DFT results

Formula, Space group, Method, Polycrystalline transverse sound velocity [km/s], Debye temperature from elastic constants [K]
Mg2Zn3O5, "Imm2, No. 44", GGA-PBEsol, 3.024, 444.9
Al2S2Se, Imm2, r²SCAN, 2.863, 332.9
Sc2GaZr3N6, "C2/m, No. 12", MACE-MPA-0 (machine-learned potential), 4.612, 672.9
Pt4SiGe3, Pm, PET-OMAD-S (machine-learned potential), 2.021, 269.4
Mg4Au4Al3Ga, "P-43m, No. 215", PET-OMAD-S (machine-learned potential), 1.841, 228.3
MgZn3Te3Se, "Amm2, No. 38", GGA-PBEsol, 1.953, 215.1
Fe3CoNi2, "P4/mmm, No. 123", r²SCAN, 1.631, 247.1
Cu2PbGe3As6, "P1, No. 1", MACE-MPA-0 (machine-learned potential), 1.692, 196.9
tantalum monohydride, "Cccm, No. 66", r²SCAN, 2.281, 351.3
CdHg3SSe3, "Pm, No. 6", PET-MAD-S 1.6 (machine-learned potential), 1.378, 151.2
Na3Sr3Zn3Bi2As, "Imm2, No. 44", GGA-PBEsol, 1.734, 191.6
Rb3AgI2, Immm, LDA, 1.188, 112.1
TiCuAl2, "I-4m2, No. 119", GGA-PBEsol, 3.506, 477.2
Ta4PdPt5, "Amm2, No. 38", MACE-MPA-0 (machine-learned potential), 2.026, 267.4
GaAl3PN3, "Pm, No. 6", GGA-PBEsol, 4.760, 678.0
Co3RhFe2Ga2, "Fmmm, No. 69", MACE-MPA-0 (machine-learned potential), 3.030, 435.4
Na4ZnAsP, R3m, PET-OMat-S (machine-learned potential), 2.274, 253.3
Zn6Ta3VO16, "Cm, No. 8", GGA-PBEsol, 2.475, 363.3
Y2TiInN, P4/mmm, GGA-PBEsol, 3.341, 411.4
Sr2IrRuFe2Si4, "C222, No. 21", GGA-PBEsol, 3.183, 407.9
Cs2AgTaSe4, "Fddd, No. 70", GGA-PBEsol, 1.179, 120.8
Sr4Au4AsP3, "Imm2, No. 44", GGA-PBEsol, 1.755, 201.4
BeInAlTe2Se2, C2, MACE-MPA-0 (machine-learned potential), 2.125, 231.2
KBaSrLa3Ca6, "I4mm, No. 107", GGA-PBEsol, 1.699, 160.5